{"formula": "monoclinic CuHgCo₂S₄", "sg": "#10", "xc": "HSE06", "remark": "doubtful: it includes the strain energy of another functional's geometry", "mixing energy relative to HgCoS₂ and CuCoS₂ in the R-3m structure [meV/atom]": 43.67}